Simulation summary

With OFR2, we obtain for CeNiAl3Si in Cm (remark: doubtful: it includes the strain energy of another functional's geometry) a formation energy referenced to the Cmcm phases of CeNiAl₄ and CeNiSi₄ of -14.49 meV atom⁻¹.